CaPd2Cd (Fm-3m) | DFT-PBEsol | cell volume per atom: 18.4 A^3/atom
silver indium bromide AgInBr₂ (P3̄m1, trigonal) | DFT-PBE | cell volume per atom: 30.3 A^3/atom